## amorphous InGaZnO4 of low density (5.53 g/cm³), Zn atom (neighbours O at 1.93, 1.95, 1.97 and 2.01 Å; nearest metal In at 3.11 Å; 2.96 Å from the defect) at interstitial H (charge 0; as H on metal; nearest metals In at 2.1 Å, In at 2.7 Å, In at 2.8 Å, Zn at 3.0 Å and In at 3.4 Å)
LAK on r2SCAN geometries results
remark: a learned potential made the glass; the isotropic part lacks core polarization; this form is never the stable one in HSE06
isotropic ⁶⁷Zn hyperfine coupling: -9.3 MHz
principal ⁶⁷Zn hyperfine value (smallest in size): -8.7 MHz
principal ⁶⁷Zn hyperfine value (middle in size): -9.3 MHz
principal ⁶⁷Zn hyperfine value (largest in size): -10.0 MHz

## Ga-Zn-O in the amorphous phase (Ga:Zn at. ratio 1:1), Zn atom (neighbours O at 1.93, 1.97, 1.97 and 2.18 Å; nearest metal Ga at 2.92 Å; 3.25 Å from the defect) at an O vacancy (charge +1; the missing O was bonded to 2 Ga and 1 Zn; nearest metals Zn at 1.9 Å, Ga at 2.1 Å, Ga at 2.3 Å, Ga at 3.2 Å and Zn at 3.2 Å)
HSE06 on r2SCAN geometries results
remark: not checked against measurements; a learned potential made the glass; it may ionize in a larger cell; the isotropic part lacks core polarization; this form is never the stable one in HSE06
isotropic ⁶⁷Zn hyperfine coupling: 34.2 MHz
principal ⁶⁷Zn hyperfine value (smallest in size): 32.4 MHz
principal ⁶⁷Zn hyperfine value (middle in size): 33.5 MHz
principal ⁶⁷Zn hyperfine value (largest in size): 36.6 MHz

## Ga-Zn-O in the amorphous phase (Ga:Zn at. ratio 1:5), Zn atom (neighbours O at 1.90, 1.93, 2.01 and 2.11 Å; nearest metal Zn at 2.87 Å; 5.01 Å from the defect) at an O vacancy (charge +1; the missing O was bonded to 1 Ga and 3 Zn; nearest metals Ga at 1.8 Å, Zn at 2.3 Å, Zn at 2.3 Å, Zn at 2.4 Å and Zn at 3.5 Å)
LAK on r2SCAN geometries results
remark: not checked against measurements; a learned potential made the glass; the isotropic part lacks core polarization; this form is never the stable one in HSE06
isotropic ⁶⁷Zn hyperfine coupling: 12.1 MHz
principal ⁶⁷Zn hyperfine value (smallest in size): 11.1 MHz
principal ⁶⁷Zn hyperfine value (middle in size): 11.4 MHz
principal ⁶⁷Zn hyperfine value (largest in size): 13.9 MHz

## amorphous oxide with a metal composition of In:Ga:Zn = 5:1:6, Zn atom (neighbours O at 1.90, 1.92 and 1.94 Å; nearest metal Ga at 2.69 Å; 5.12 Å from the defect) at an O vacancy holding one H (charge 0; as H on metal; the missing O was bonded to 3 In and 1 Ga; nearest metals In at 2.2 Å, Ga at 2.5 Å, In at 2.7 Å, In at 2.9 Å and Zn at 3.4 Å)
LAK on r2SCAN geometries results
remark: not checked against measurements; a learned potential made the glass; it may ionize in a larger cell; the isotropic part lacks core polarization; this form is never the stable one in HSE06
isotropic ⁶⁷Zn hyperfine coupling: 136 MHz
principal ⁶⁷Zn hyperfine value (smallest in size): 123 MHz
principal ⁶⁷Zn hyperfine value (middle in size): 126 MHz
principal ⁶⁷Zn hyperfine value (largest in size): 159 MHz

## Ga-Zn-O in the amorphous phase (Ga:Zn at. ratio 1:2), Zn atom (neighbours O at 1.90, 1.91, 1.92 and 2.43 Å; nearest metal Ga at 2.96 Å; 4.39 Å from the defect) at an O vacancy (charge +1; the missing O was bonded to 3 Ga; nearest metals Ga at 1.6 Å, Ga at 1.9 Å, Ga at 2.4 Å, Zn at 3.5 Å and Zn at 3.7 Å)
DFT-r2SCAN results
remark: not checked against measurements; a learned potential made the glass; the isotropic part lacks core polarization; this form is never the stable one in HSE06
isotropic ⁶⁷Zn hyperfine coupling: 7.7 MHz
principal ⁶⁷Zn hyperfine value (smallest in size): 6.9 MHz
principal ⁶⁷Zn hyperfine value (middle in size): 7.4 MHz
principal ⁶⁷Zn hyperfine value (largest in size): 8.9 MHz

## amorphous oxide with a metal composition of In:Ga:Zn = 1:3:6, Zn atom (neighbours O at 1.92, 1.95 and 2.00 Å; nearest metal Zn at 2.93 Å; 1.85 Å from the defect) at an O vacancy (charge +1; the missing O was bonded to 1 Ga and 3 Zn; nearest metals Ga at 1.8 Å, Zn at 1.9 Å, Zn at 2.1 Å, Zn at 2.6 Å and Zn at 3.3 Å)
DFT-r2SCAN results
remark: not checked against measurements; a learned potential made the glass; the isotropic part lacks core polarization; this form is never the stable one in HSE06
isotropic ⁶⁷Zn hyperfine coupling: 136 MHz
principal ⁶⁷Zn hyperfine value (smallest in size): 127 MHz
principal ⁶⁷Zn hyperfine value (middle in size): 130 MHz
principal ⁶⁷Zn hyperfine value (largest in size): 151 MHz